DFT results

| compound | space group | case | functional | calculated band gap [eV] |
|---|---|---|---|---|
| ordered K0.5Li0.5Se | P63/mmc | - | GW (G0W0@PBEsol) | 1.77 |
| ordered In0.8Al0.2As0.2Sb0.8 | P4mm | - | PBEsol | 0.00 |
| FeCo2Ni4Au | Pmm2 | on the lattice of FeCo2Ni4Cu | PBEsol | 0.00 |
| Li2TiWO6 | R3 | - | HSEsol | 4.97 |
| ordered Ba0.5Ca0.5Mg2Sb2 | P2/m | - | HSE06 | 1.32 |
| In2AlN3 | C2/m | - | r2SCAN0 | 2.85 |
| ordered WS1.25Se0.75 | P3m1 | -1% equibiaxial strain in (0001) | HSE06@PBE | 1.13 |
| wolframite indium orthotantalate | P2/c | - | HSE06@PBE | 5.43 |
| NiZrP2 | P4/nmm | - | TPSS | 0.00 |
| ordered PtGe0.5Si0.5 | Pmc21 | +0.75% equibiaxial strain in (001) | PBE | 0.00 |
| SnPtS4 | P3m1 | -1.6% [11-20] uniaxial strain | HSE06@PBE | 1.38 |
| CdSnS3 | R-3 | - | HSE03 | 1.29 |